DFT results

## orthorhombic BaPb6Rh3 [Cmcm, #63], r2SCAN cell and atomic positions, with b > a > c
PBEsol + Boltzmann transport with a constant mean free path results
remark: not checked against measurements
transverse orbital magnetoresistance Δρ/ρ (averaged over three axes, with field times mean free path at 100 T nm): 4.6 %
transverse orbital magnetoresistance Δρ/ρ (averaged over three axes, with field times mean free path at 1000 T nm): 110 %
longitudinal orbital magnetoresistance Δρ/ρ (averaged over three axes, with field times mean free path at 100 T nm): 2.1 %
longitudinal orbital magnetoresistance Δρ/ρ (averaged over three axes, with field times mean free path at 1000 T nm): 25 %

## Pca2_1 Hf0.5Zr0.5O2:(Al,Ge) with 6.25% Al and 3.12% Ge on the cation sublattice and 1.56% charge-compensating V_O on the O sublattice, 0 GPa, one Zr15Hf14Al2GeO63 quasirandom supercell, spatially uniform +P to −P switching, tetragonal pathway
r2SCAN+rVV10 results
remark: this method missed its lab check; the tetragonal structure is distorted; real films switch at far lower fields
intrinsic coercive field from the path's steepest slope (forward): 12.7 MV/cm
intrinsic coercive field from the path's steepest slope (backward): 6.0 MV/cm